DFT results

[r²SCAN+rVV10] C2H10Cl2N2Pt (P4/mnc, No. 128): mean Bader charge (N) = -1.06 e, mean Bader charge (H) = 0.20 e, mean Bader charge (Pt) = 0.64 e, mean Bader charge (C) = 0.26 e, mean Bader charge (Cl) = -0.55 e